{"compound": "Ta6GaSb", "space_group": "No. 200", "method": "PET-OMat-S (machine-learned potential)", "volume [Å3/atom]": 18.2}
{"compound": "KSr3Zn2", "space_group": "No. 99", "method": "SevenNet-0 (machine-learned potential)", "arithmetic mean of the Voigt and Reuss shear moduli [GPa]": 6.84, "VRH Young's modulus [GPa]": 17.70, "elastic stiffness c11 [GPa]": 28.11, "elastic stiffness c12 [GPa]": 6.16, "elastic stiffness c13 [GPa]": 8.17, "elastic stiffness c33 [GPa]": 27.29}
{"compound": "SiN2", "space_group": "Pa-3", "system": "-2% uniaxial strain along [111]", "method": "r2SCAN+D3(BJ)", "lowest zone-centre optic mode frequency (negative when imaginary) [1/cm]": 425.0, "mean high-frequency relative permittivity": 5.141, "long-wavelength index of refraction (isotropic average)": 2.267, "birefringence (ne − no)": -0.026}
{"compound": "CdAs2", "space_group": "No. 98", "system": "uniaxial [001] strain of -1.6%", "method": "LDA", "strain energy per atom [meV per atom]": 1.300, "uniaxial normal stress (compression negative) [GPa]": -1.049}
{"compound": "Mg4SSe3", "space_group": "No. 221", "system": "at 3 gigapascals", "method": "r2SCAN", "length of lattice vector a [Å]": 5.329, "crystal density [g/cm3]": 4.017, "average nearest-neighbor distance [Å]": 2.665, "d_min(S–first shell) [Å]": 2.665, "distance from sulfur to the furthest atom in its first coordination sphere [Å]": 2.665, "volumetric strain [%]": -3.876}
{"compound": "Pd2Cu2Zn", "space_group": "No. 139", "method": "r2SCAN", "computed E_gap [eV]": 0.00}
{"compound": "Mo3Pt2Cu3", "space_group": "No. 115", "method": "PET-OMat-S (machine-learned potential)", "formation energy per atom [eV atom⁻¹]": -0.03}
{"compound": "In3AlN3Sb", "space_group": "No. 156", "method": "PET-OMat-S (machine-learned potential)", "lowest zone-centre optic mode frequency (negative when imaginary) [1/cm]": 43.59}
{"compound": "LuTaN2O", "space_group": "No. 42", "method": "MACE-MPA-0 (machine-learned potential)", "B0 [GPa]": 135}
{"compound": "MoSiGe", "space_group": "No. 153", "method": "LAK", "formation energy per atom [eV atom⁻¹]": -0.13}
{"compound": "YRhC2", "space_group": "Amm2", "system": "+1% uniaxial strain along [010]", "method": "OFR2", "volume [Å3/atom]": 13.2}
{"compound": "KCuS", "space_group": "No. 63", "method": "AFQMC", "cohesive energy [eV atom⁻¹]": 3.371}